cubic Sc4Ni7Si6 (scandium nickel silicide) in Im-3m by r2SCAN meta-GGA => electrical resistivity of a square nanowire 8 nm wide at 300 K (r2SCAN, with any SOC correction) 135.2 uOhm cm, Drude momentum relaxation time of electrons at 300 K in r2SCAN, with any spin-orbit coupling correction included 11.5 fs, phonon-limited resistivity at 77 K from the Ziman formula (r2SCAN, including any spin-orbit correction) 14.18 uOhm cm, plasma frequency (r2SCAN, with any SOC correction) 1.98 eV, phonon-limited TCR at 300 K 0.380 % per K, resistivity along the most resistive direction divided by that along the least resistive (r²SCAN, any spin-orbit correction included) 1.00
trigonal Ti6ON2 in P-31m by r2SCAN meta-GGA => electrical resistivity of a square nanowire 8 nm wide at 300 K (r2SCAN, with any SOC correction) 45.3 uOhm cm, Drude momentum relaxation time of electrons at 300 K in r2SCAN, with any spin-orbit coupling correction included 10.5 fs, phonon-limited resistivity at 77 K from the Ziman formula (r2SCAN, including any spin-orbit correction) 3.39 uOhm cm, plasma frequency (r2SCAN, with any SOC correction) 3.05 eV, temperature coefficient of the phonon-limited resistivity at 300 K (r2SCAN, with any spin-orbit correction) 0.438 % per K, resistivity along the most resistive direction divided by that along the least resistive (r²SCAN, any spin-orbit correction included) 1.78
La2Si3 in Imm2 by r2SCAN meta-GGA => electrical resistivity of a square nanowire 8 nm wide at 300 K (r2SCAN, with any SOC correction) 95.3 uOhm cm, Drude momentum relaxation time of electrons at 300 K in r2SCAN, with any spin-orbit coupling correction included 15.4 fs, phonon-limited resistivity at 77 K from the Ziman formula (r2SCAN, including any spin-orbit correction) 14.37 uOhm cm, plasma frequency (r2SCAN, with any SOC correction) 1.84 eV, temperature coefficient of the phonon-limited resistivity at 300 K (r2SCAN, with any spin-orbit correction) 0.367 % per K, resistivity along the most resistive direction divided by that along the least resistive (r²SCAN, any spin-orbit correction included) 3.74
rhombohedral intermetallic BaRhCu2 in R3m by r2SCAN meta-GGA => electrical resistivity of a square nanowire 8 nm wide at 300 K (r2SCAN, with any SOC correction) 18.9 uOhm cm, Drude momentum relaxation time of electrons at 300 K in r2SCAN, with any spin-orbit coupling correction included 21.5 fs, phonon-limited resistivity at 77 K from the Ziman formula (r2SCAN, including any spin-orbit correction) 2.45 uOhm cm, ħω_p (r²SCAN) 4.29 eV, temperature coefficient of the phonon-limited resistivity at 300 K (r2SCAN, with any spin-orbit correction) 0.348 % per K, resistivity along the most resistive direction divided by that along the least resistive (r²SCAN, any spin-orbit correction included) 5.80
orthorhombic Zr3ZnB (zirconium zinc boride) in Cmcm by r2SCAN meta-GGA => electrical resistivity of a square nanowire 8 nm wide at 300 K (r2SCAN, with any SOC correction) 60.1 uOhm cm, Drude momentum relaxation time of electrons at 300 K in r2SCAN, with any spin-orbit coupling correction included 8.8 fs, phonon-limited resistivity at 77 K from the Ziman formula (r2SCAN, including any spin-orbit correction) 14.37 uOhm cm, plasma frequency (r2SCAN, with any SOC correction) 2.56 eV, temperature coefficient of the phonon-limited resistivity at 300 K (r2SCAN, with any spin-orbit correction) 0.367 % per K, resistivity anisotropy ρ_max/ρ_min 2.82
orthorhombic YGe2 (yttrium germanide) in Cmmm by r2SCAN meta-GGA => electrical resistivity of a square nanowire 8 nm wide at 300 K (r2SCAN, with any SOC correction) 64.9 uOhm cm, Drude momentum relaxation time of electrons at 300 K in r2SCAN, with any spin-orbit coupling correction included 6.4 fs, phonon-limited resistivity at 77 K from the Ziman formula (r2SCAN, including any spin-orbit correction) 11.68 uOhm cm, ħω_p (r²SCAN) 3.64 eV, temperature coefficient of the phonon-limited resistivity at 300 K (r2SCAN, with any spin-orbit correction) 0.347 % per K, resistivity along the most resistive direction divided by that along the least resistive (r²SCAN, any spin-orbit correction included) 2.00
cubic Sc3GaN (scandium gallium nitride) in Pm-3m by r2SCAN meta-GGA => electrical resistivity of a square nanowire 8 nm wide at 300 K (r2SCAN, with any SOC correction) 49.4 uOhm cm, Drude momentum relaxation time of electrons at 300 K in r2SCAN, with any spin-orbit coupling correction included 23.0 fs, phonon-limited resistivity at 77 K from the Ziman formula (r2SCAN, including any spin-orbit correction) 1.85 uOhm cm, plasma frequency (r2SCAN, with any SOC correction) 3.11 eV, temperature coefficient of the phonon-limited resistivity at 300 K (r2SCAN, with any spin-orbit correction) 0.418 % per K, resistivity along the most resistive direction divided by that along the least resistive (r²SCAN, any spin-orbit correction included) 1.00
orthorhombic Zr3GeO in Cmcm by r2SCAN meta-GGA => electrical resistivity of a square nanowire 8 nm wide at 300 K (r2SCAN, with any SOC correction) 47.8 uOhm cm, Drude momentum relaxation time of electrons at 300 K in r2SCAN, with any spin-orbit coupling correction included 13.0 fs, phonon-limited resistivity at 77 K from the Ziman formula (r2SCAN, including any spin-orbit correction) 4.98 uOhm cm, plasma frequency (r2SCAN, with any SOC correction) 3.01 eV, temperature coefficient of the phonon-limited resistivity at 300 K (r2SCAN, with any spin-orbit correction) 0.388 % per K, resistivity anisotropy ρ_max/ρ_min 3.14
hexagonal LaRh6Ge4 (lanthanum rhodium germanide) in P-6m2 by r2SCAN meta-GGA => electrical resistivity of a square nanowire 8 nm wide at 300 K (r2SCAN, with any SOC correction) 44.3 uOhm cm, Drude momentum relaxation time of electrons at 300 K in r2SCAN, with any spin-orbit coupling correction included 17.9 fs, phonon-limited resistivity at 77 K from the Ziman formula (r2SCAN, including any spin-orbit correction) 4.22 uOhm cm, plasma frequency (r2SCAN, with any SOC correction) 3.14 eV, temperature coefficient of the phonon-limited resistivity at 300 K (r2SCAN, with any spin-orbit correction) 0.363 % per K, resistivity along the most resistive direction divided by that along the least resistive (r²SCAN, any spin-orbit correction included) 1.35
Sc3ZnC in Imma by r2SCAN meta-GGA => electrical resistivity of a square nanowire 8 nm wide at 300 K (r2SCAN, with any SOC correction) 157.1 uOhm cm, Drude momentum relaxation time of electrons at 300 K in r2SCAN, with any spin-orbit coupling correction included 6.2 fs, phonon-limited resistivity at 77 K from the Ziman formula (r2SCAN, including any spin-orbit correction) 28.69 uOhm cm, plasma frequency (r2SCAN, with any SOC correction) 2.08 eV, phonon-limited TCR at 300 K 0.379 % per K, resistivity along the most resistive direction divided by that along the least resistive (r²SCAN, any spin-orbit correction included) 2.03
Sc8CN3 in R-3m by r2SCAN meta-GGA => electrical resistivity of a square nanowire 8 nm wide at 300 K (r2SCAN, with any SOC correction) 30.9 uOhm cm, Drude momentum relaxation time of electrons at 300 K in r2SCAN, with any spin-orbit coupling correction included 16.9 fs, electron-phonon resistivity at 77 K in the Ziman approximation 1.62 uOhm cm, plasma frequency (r2SCAN, with any SOC correction) 3.31 eV, temperature coefficient of the phonon-limited resistivity at 300 K (r2SCAN, with any spin-orbit correction) 0.445 % per K, resistivity along the most resistive direction divided by that along the least resistive (r²SCAN, any spin-orbit correction included) 4.43
monoclinic Sc5S6 (scandium sulfide) in C2/m by r2SCAN meta-GGA => electrical resistivity of a square nanowire 8 nm wide at 300 K (r2SCAN, with any SOC correction) 42.0 uOhm cm, Drude momentum relaxation time of electrons at 300 K in r2SCAN, with any spin-orbit coupling correction included 9.5 fs, phonon-limited resistivity at 77 K from the Ziman formula (r2SCAN, including any spin-orbit correction) 3.02 uOhm cm, plasma frequency (r2SCAN, with any SOC correction) 4.23 eV, temperature coefficient of the phonon-limited resistivity at 300 K (r2SCAN, with any spin-orbit correction) 0.388 % per K, resistivity anisotropy ρ_max/ρ_min 1.47
tetragonal intermetallic ScAg2In4 in P4/mmm by r2SCAN meta-GGA => electrical resistivity of a square nanowire 8 nm wide at 300 K (r2SCAN, with any SOC correction) 36.2 uOhm cm, Drude momentum relaxation time of electrons at 300 K in r2SCAN, with any spin-orbit coupling correction included 11.1 fs, phonon-limited resistivity at 77 K from the Ziman formula (r2SCAN, including any spin-orbit correction) 3.44 uOhm cm, plasma frequency (r2SCAN, with any SOC correction) 5.12 eV, phonon-limited TCR at 300 K 0.347 % per K, resistivity along the most resistive direction divided by that along the least resistive (r²SCAN, any spin-orbit correction included) 1.19
orthorhombic Ba2LaO3 (barium lanthanum oxide) in Immm by r2SCAN meta-GGA => electrical resistivity of a square nanowire 8 nm wide at 300 K (r2SCAN, with any SOC correction) 51.1 uOhm cm, Drude momentum relaxation time of electrons at 300 K in r2SCAN, with any spin-orbit coupling correction included 9.4 fs, phonon-limited resistivity at 77 K from the Ziman formula (r2SCAN, including any spin-orbit correction) 4.50 uOhm cm, plasma frequency (r2SCAN, with any SOC correction) 3.90 eV, temperature coefficient of the phonon-limited resistivity at 300 K (r2SCAN, with any spin-orbit correction) 0.381 % per K, resistivity anisotropy ρ_max/ρ_min 1.37
rhombohedral Zr6AlO (zirconium aluminum oxide) in R-3 by r2SCAN meta-GGA => electrical resistivity of a square nanowire 8 nm wide at 300 K (r2SCAN, with any SOC correction) 87.3 uOhm cm, Drude scattering time τ at 300 K 7.13 fs, phonon-limited resistivity at 77 K from the Ziman formula (r2SCAN, including any spin-orbit correction) 16.91 uOhm cm, ħω_p (r²SCAN) 2.55 eV, temperature coefficient of the phonon-limited resistivity at 300 K (r2SCAN, with any spin-orbit correction) 0.362 % per K, resistivity along the most resistive direction divided by that along the least resistive (r²SCAN, any spin-orbit correction included) 1.79
V2C in P-3m1 by r2SCAN meta-GGA => electrical resistivity of a square nanowire 8 nm wide at 300 K (r2SCAN, with any SOC correction) 47.9 uOhm cm, Drude scattering time τ at 300 K 26.9 fs, phonon-limited resistivity at 77 K from the Ziman formula (r2SCAN, including any spin-orbit correction) 1.88 uOhm cm, ħω_p (r²SCAN) 2.75 eV, temperature coefficient of the phonon-limited resistivity at 300 K (r2SCAN, with any spin-orbit correction) 0.439 % per K, resistivity along the most resistive direction divided by that along the least resistive (r²SCAN, any spin-orbit correction included) 1.22